Calculated properties

| Compound | Space group | Method | Shear modulus [GPa] | Young's modulus [GPa] |
|---|---|---|---|---|
| BeMoN2 | P63mc | r2SCAN+rVV10 | 187 | 464 |